Task: estimate the SevenNet-l3i5 (machine-learned potential) result for In4NP2Sb (space group P-4m2).
Answer: lowest zone-center optical phonon frequency (negative if imaginary) 45.44 1/cm

Q: What does PBEsol give for TaW2Mo (space group Immm)?
A: The lowest zone-center optical phonon frequency (negative if imaginary) is 152.7 1/cm.